DFT results

| Crystal | Symmetry | System | Theory | Half-trace of the in-plane stress tensor (compression negative) [GPa] |
|---|---|---|---|---|
| Pt2NiCu3 | Cm | -3% biaxial strain in the (001) plane, other dimensions held | DFT-PBEsol | -18.32 |